First-principles data

According to rev-vdW-DF2, solid Cu(C8H14NO)2 (C8H14NO has SMILES CC([O-])=CC(C)=NC(C)C) (molecular crystal, space group C2/c, 2 formula units per primitive cell) (remark: this method missed its lab check on differences between like compounds; this functional's sublimation energies depend on the pseudopotentials) has a ΔE_sub (static, no vibrations) of 126.4 kJ mol⁻¹, a ΔH_subl at T = 298 K of 122.5 kJ mol⁻¹, an intermolecular cohesive energy (molecules fixed in their crystal conformation) of 131.0 kJ mol⁻¹ and an energy change upon gas-phase geometry optimization of a molecule extracted from the crystal of -4.6 kJ mol⁻¹.
At the r²SCAN+rVV10//rev-vdW-DF2 level, solid GeI4 (molecular crystal, space group Pa-3, 8 formula units per primitive cell, hypothetical packing copied from the Si analogue) (remark: the same calculation in rev-vdW-DF2 missed its lab check on differences between like compounds) shows a ΔE_sub (static, no vibrations) of 80.9 kJ mol⁻¹ and a ΔH_subl at T = 298 K of 76.0 kJ mol⁻¹.
According to rev-vdW-DF2, the sublimation Cu2(iPr-amd)2(s) → Cu2(iPr-amd)2(g) (molecular solid, space group: C2/c, formula units per primitive cell: 4) (remark: this method missed its lab check on differences between like compounds; this functional's sublimation energies depend on the pseudopotentials) has a ΔE_sub (static, no vibrations) of 143.6 kJ mol⁻¹, a ΔH_subl at T = 298 K of 139.9 kJ mol⁻¹, an intermolecular cohesive energy (molecules fixed in their crystal conformation) of 146.9 kJ mol⁻¹ and an energy change upon gas-phase geometry optimization of a molecule extracted from the crystal of -3.3 kJ mol⁻¹.
According to r²SCAN+rVV10//rev-vdW-DF2, solid Hf(C9H27Si4)(NMe2)3 (C9H27Si4 has SMILES C[Si](C)(C)[Si-]([Si](C)(C)C)[Si](C)(C)C) (molecular solid, space group: R3c, formula units per primitive cell: 2) (remark: the same calculation in rev-vdW-DF2 missed its lab check on differences between like compounds) has a ΔE_sub (static, no vibrations) of 140.9 kJ mol⁻¹ and a ΔH_subl at T = 298 K of 137.7 kJ mol⁻¹.
According to r²SCAN-D4//rev-vdW-DF2, solid Hf(C14H18Si2)(NEt2)2 (C14H18Si2 has SMILES C[Si]1(C)c2ccc[c-]2[Si](C)(C)c2ccc[c-]21) (molecular crystal, SG P21/c, 4 f.u./primitive cell, hypothetical packing modeled on the Zr analog) (remark: the same calculation in rev-vdW-DF2 missed its lab check on differences between like compounds) has a ΔE_sub (static, no vibrations) of 125.0 kJ mol⁻¹, a sublimation enthalpy at 298 K, estimated as the static lattice energy magnitude minus 2RT of 120.1 kJ mol⁻¹ and a D4 dispersion contribution to the static sublimation energy of 92.0 kJ mol⁻¹.
According to rev-vdW-DF2, solid Ti(C6H6NO)2(NMe2)2 (C6H6NO has SMILES Cc1cccc([O-])n1) (molecular solid, space group: P-1, formula units per primitive cell: 2) (remark: this method missed its lab check on differences between like compounds; this functional's sublimation energies depend on the pseudopotentials) has a ΔE_sub (static, no vibrations) of 127.7 kJ mol⁻¹, a sublimation enthalpy at 298 K, estimated as the static lattice energy magnitude minus 2RT of 122.7 kJ mol⁻¹, an intermolecular cohesive energy (molecules fixed in their crystal conformation) of 135.2 kJ mol⁻¹ and an energy change upon gas-phase geometry optimization of a molecule extracted from the crystal of -7.5 kJ mol⁻¹.
According to r²SCAN+rVV10//rev-vdW-DF2, solid Ga(dmae)2Cl (molecular crystal, space group Pna21, 4 formula units per primitive cell, an ordered model of a disordered crystal) (remark: the same calculation in rev-vdW-DF2 missed its lab check on differences between like compounds) has a ΔE_sub (static, no vibrations) of 113.0 kJ mol⁻¹ and a ΔH_subl at T = 298 K of 107.4 kJ mol⁻¹.
According to PBE0-D4//rev-vdW-DF2, solid Y(C2H12B2N)3(thf) (C2H12B2N has SMILES [BH3-][N+]([BH3-])(C)C) (molecular crystal, space group Pca21, 8 formula units per primitive cell) (remark: the same calculation in rev-vdW-DF2 missed its lab check on differences between like compounds) has a ΔE_sub (static, no vibrations) of 114.8 kJ mol⁻¹, a sublimation enthalpy at 298 K, estimated as the static lattice energy magnitude minus 2RT of 109.9 kJ mol⁻¹ and a D4 dispersion contribution to the static sublimation energy of 121.5 kJ mol⁻¹.
According to PBE0-D4//rev-vdW-DF2, solid Cu(C7H11N2)(C5H12Si) (C7H11N2 has SMILES CC([NH-])=CC1=NCCC1, C5H12Si has SMILES C=C[Si](C)(C)C) (molecular crystal, space group P21/c, 4 formula units per primitive cell) (remark: the same calculation in rev-vdW-DF2 missed its lab check on differences between like compounds) has a ΔE_sub (static, no vibrations) of 105.1 kJ mol⁻¹, a ΔH_subl at T = 298 K of 100.3 kJ mol⁻¹ and a D4 dispersion contribution to the static sublimation energy of 118.7 kJ mol⁻¹.
At the PBE0-D4//rev-vdW-DF2 level, the sublimation 1/3 Al3(OMe)3Cl6(s) → AlCCl2H3O(g) (molecular crystal, space group P21/c, 4 formula units per primitive cell) (remark: the same calculation in rev-vdW-DF2 missed its lab check on differences between like compounds) shows a ΔE_sub (static, no vibrations) of 204.3 kJ mol⁻¹ and a ΔH_subl at T = 298 K of 197.9 kJ mol⁻¹.
According to r²SCAN+rVV10//rev-vdW-DF2, the sublimation Al2(mmp)2Cl4(s) → Al2(mmp)2Cl4(g) (molecular crystal, SG P21/c, 2 f.u./primitive cell, hypothetical packing modeled on the Ga analog) (remark: the same calculation in rev-vdW-DF2 missed its lab check on differences between like compounds) has a ΔE_sub (static, no vibrations) of 154.4 kJ mol⁻¹ and a sublimation enthalpy at 298 K, estimated as the static lattice energy magnitude minus 2RT of 149.4 kJ mol⁻¹.
According to r²SCAN-D4//rev-vdW-DF2, solid C11H23ClGeN2 (SMILES CC(C)[N]1C(C(C)(C)C)=[N+](C(C)C)[Ge-]1[Cl]) (molecular crystal, space group C2/c, 4 formula units per primitive cell, an ordered model of a disordered crystal) (remark: the same calculation in rev-vdW-DF2 missed its lab check on differences between like compounds) has a ΔE_sub (static, no vibrations) of 98.4 kJ mol⁻¹, a sublimation enthalpy at 298 K, estimated as the static lattice energy magnitude minus 2RT of 93.4 kJ mol⁻¹ and a D4 dispersion contribution to the static sublimation energy of 59.0 kJ mol⁻¹.
According to rev-vdW-DF2, the sublimation Zn3(C6H12NO)3(Me)3(s) → Zn3(C6H12NO)3(Me)3(g) (C6H12NO has SMILES CC([O-])=NC(C)(C)C) (molecular solid, space group: P-1, formula units per primitive cell: 2) (remark: this method missed its lab check on differences between like compounds; this functional's sublimation energies depend on the pseudopotentials) has a ΔE_sub (static, no vibrations) of 155.9 kJ mol⁻¹, a sublimation enthalpy at 298 K, estimated as the static lattice energy magnitude minus 2RT of 150.9 kJ mol⁻¹, an intermolecular cohesive energy (molecules fixed in their crystal conformation) of 167.1 kJ mol⁻¹ and an energy change upon gas-phase geometry optimization of a molecule extracted from the crystal of -11.2 kJ mol⁻¹.
According to rev-vdW-DF2, solid Si2H6S (SMILES [SiH3]S[SiH3]) (molecular crystal, space group Pbcn, 8 formula units per primitive cell) (remark: this method missed its lab check on differences between like compounds; this functional's sublimation energies depend on the pseudopotentials) has a ΔE_sub (static, no vibrations) of 57.7 kJ mol⁻¹, a ΔH_subl at T = 298 K of 52.1 kJ mol⁻¹, an intermolecular cohesive energy (molecules fixed in their crystal conformation) of 59.5 kJ mol⁻¹ and an energy change upon gas-phase geometry optimization of a molecule extracted from the crystal of -1.8 kJ mol⁻¹.
At the r²SCAN+rVV10//rev-vdW-DF2 level, the sublimation Al2(C5H9O2)2(C4H9)4(s) → Al2(C5H9O2)2(C4H9)4(g) (C5H9O2 has SMILES [O-]CC1CCCO1, C4H9 has SMILES [CH2-]C(C)C) (molecular solid, space group: P-1, formula units per primitive cell: 1) (remark: the same calculation in rev-vdW-DF2 missed its lab check on differences between like compounds) shows a ΔE_sub (static, no vibrations) of 189.2 kJ mol⁻¹ and a sublimation enthalpy at 298 K, estimated as the static lattice energy magnitude minus 2RT of 184.2 kJ mol⁻¹.
According to r²SCAN+rVV10//rev-vdW-DF2, the sublimation 1/2 Al2(C7H17N2O)2(Me)4(s) → AlC9H23N2O(g) (C7H17N2O has SMILES CN(C)CC([O-])CN(C)C) (molecular crystal, space group P-1, 1 formula unit per primitive cell, hypothetical packing copied from the In analogue, an ordered model of a disordered crystal) (remark: the same calculation in rev-vdW-DF2 missed its lab check on differences between like compounds) has a ΔE_sub (static, no vibrations) of 144.1 kJ mol⁻¹ and a sublimation enthalpy at 298 K, estimated as the static lattice energy magnitude minus 2RT of 139.1 kJ mol⁻¹.
According to r²SCAN-D4//rev-vdW-DF2, solid Hf(C5Me5)(C6H13N2)(Me)2 (C6H13N2 has SMILES CCN=C(C)[N-]CC) (crystal of discrete molecules, P212121, 4 f.u. per primitive cell) (remark: the same calculation in rev-vdW-DF2 missed its lab check on differences between like compounds) has a ΔE_sub (static, no vibrations) of 106.0 kJ mol⁻¹, a sublimation enthalpy at 298 K, estimated as the static lattice energy magnitude minus 2RT of 101.1 kJ mol⁻¹ and a D4 dispersion contribution to the static sublimation energy of 70.3 kJ mol⁻¹.
According to r²SCAN+rVV10//rev-vdW-DF2, solid W(C4H6)(CO)4 (C4H6 has SMILES C=CC=C) (molecular crystal, space group P-1, 2 formula units per primitive cell, hypothetical packing copied from the Cr analogue) (remark: the same calculation in rev-vdW-DF2 missed its lab check on differences between like compounds) has a ΔE_sub (static, no vibrations) of 96.0 kJ mol⁻¹ and a ΔH_subl at T = 298 K of 90.5 kJ mol⁻¹.
At the r²SCAN+rVV10//rev-vdW-DF2 level, the sublimation 1/2 Al2(C4H11N2)2(Me)4(s) → AlC6H17N2(g) (C4H11N2 has SMILES CC(C)(C)N[NH-]) (molecular crystal, space group Pca21, 4 formula units per primitive cell, hypothetical packing copied from the Ga analogue, an ordered model of a disordered crystal) (remark: the same calculation in rev-vdW-DF2 missed its lab check on differences between like compounds) shows a ΔE_sub (static, no vibrations) of 162.8 kJ mol⁻¹ and a sublimation enthalpy at 298 K, estimated as the static lattice energy magnitude minus 2RT of 157.8 kJ mol⁻¹.
At the rev-vdW-DF2 level, solid Ca(hmds)2(tmeda) (molecular crystal, SG C2/c, 2 f.u./primitive cell, hypothetical packing modeled on the Sr analog) (remark: this method missed its lab check on differences between like compounds; this functional's sublimation energies depend on the pseudopotentials) shows a ΔE_sub (static, no vibrations) of 160.3 kJ mol⁻¹, a sublimation enthalpy at 298 K, estimated as the static lattice energy magnitude minus 2RT of 155.3 kJ mol⁻¹, an intermolecular cohesive energy (molecules fixed in their crystal conformation) of 168.3 kJ mol⁻¹ and an energy change upon gas-phase geometry optimization of a molecule extracted from the crystal of -8.1 kJ mol⁻¹.
According to r²SCAN+rVV10//rev-vdW-DF2, solid Mo(C11H19N2)O2Cl (C11H19N2 has SMILES CC(C)(C)c1cc(C(C)(C)C)[n-]n1) (molecular crystal, space group Cc, 4 formula units per primitive cell) (remark: the same calculation in rev-vdW-DF2 missed its lab check on differences between like compounds) has a ΔE_sub (static, no vibrations) of 120.2 kJ mol⁻¹ and a sublimation enthalpy at 298 K, estimated as the static lattice energy magnitude minus 2RT of 115.2 kJ mol⁻¹.
At the r²SCAN+rVV10//rev-vdW-DF2 level, solid Sn(tBu)2(OAc)2 (molecular solid, space group: P21/c, formula units per primitive cell: 4) (remark: the same calculation in rev-vdW-DF2 missed its lab check on differences between like compounds) shows a ΔE_sub (static, no vibrations) of 116.5 kJ mol⁻¹ and a sublimation enthalpy at 298 K, estimated as the static lattice energy magnitude minus 2RT of 111.6 kJ mol⁻¹.
According to PBE0-D4//rev-vdW-DF2, Fe(PH3)(CO)4 in the solid state (molecular crystal, space group Cc, 2 formula units per primitive cell) (remark: the same calculation in rev-vdW-DF2 missed its lab check on differences between like compounds) has a ΔE_sub (static, no vibrations) of 80.3 kJ mol⁻¹, a ΔH_subl at T = 298 K of 74.1 kJ mol⁻¹ and a D4 dispersion contribution to the static sublimation energy of 78.0 kJ mol⁻¹.
According to rev-vdW-DF2, solid Mo(C6H9)(C5H5)(CO)2 (C6H9 has SMILES C1=CCCC[CH-]1) (molecular crystal, SG P21/c, 4 f.u./primitive cell, hypothetical packing modeled on the Cr analog) (remark: this method missed its lab check on differences between like compounds; this functional's sublimation energies depend on the pseudopotentials) has a ΔE_sub (static, no vibrations) of 108.8 kJ mol⁻¹, a sublimation enthalpy at 298 K, estimated as the static lattice energy magnitude minus 2RT of 103.9 kJ mol⁻¹, an intermolecular cohesive energy (molecules fixed in their crystal conformation) of 110.5 kJ mol⁻¹ and an energy change upon gas-phase geometry optimization of a molecule extracted from the crystal of -1.7 kJ mol⁻¹.